Computed values

* m-HfO2, osmium substituting for hafnium, charge +3, spin 1/2, about C1 symmetry, nucleus: O with 1 Os at 1.95 Å and 3 Hf at 2.23 to 2.37 Å, 1.95 Å from the atom with the most spin: r²SCAN on HSE06 geometries (remark: in a test radical the isotropic part was over 25% off the all-electron value) isotropic ¹⁷O hyperfine coupling a -6.47 MHz, axial ¹⁷O hyperfine coupling b (A∥ = a + 2b) -8.82 MHz
* α-Al2O3 (R-3c), interstitial Ta, charge +2, spin 1/2, about Ci symmetry, nucleus: O with 4 Al at 1.90 to 2.22 Å and 1 Ta at 2.08 Å, 2.08 Å from the atom with the most spin, mean of 2 alike: DD-PBE0 on HSE06 geometries (remark: this charge is never the stable one) isotropic ¹⁷O hyperfine coupling a -0.36 MHz, axial ¹⁷O hyperfine coupling b (A∥ = a + 2b) -4.99 MHz, quadrupole coupling eQVzz/h of ¹⁷O -1.71 MHz, net spin on the atom (in its Voronoi cell) 0.038 electrons
* m-ZrO2, tantalum–germanium defect pair (Ta_Zr–Ge_Zr), charge 0, spin 1/2, about C1 symmetry, nucleus: O with 1 Ge at 1.84 Å and 2 Zr at 2.07 to 2.17 Å, 1.84 Å from the atom with the most spin: DD-PBE0 on HSE06 geometries (remark: this charge is never the stable one) isotropic ¹⁷O hyperfine coupling a -51.6 MHz, axial ¹⁷O hyperfine coupling b (A∥ = a + 2b) -13.8 MHz, quadrupole coupling eQVzz/h of ¹⁷O -3.88 MHz, net spin on the atom (in its Voronoi cell) 0.081 electrons